Calculated properties

Crystal & Case & Method & Remark & ε_vert(+2→+1) − E_V(Si) [eV] & E_rel (q: +2 → +1, after the vertical transition) [eV] & 1D configuration coordinate offset ΔQ, charge states +2/+1 [amu^½ Å] \\
\hline
oxygen vacancy near the interface of silicon (110) with SiO2 & 2-coordinated site (all Si) in amorphous SiO2, 0.2 Å away from interface 1 & HSE & one site in one model; one charge is only metastable; not converged with the cell's size; this method missed its lab check & 0.13 & 0.22 & 2.2 \\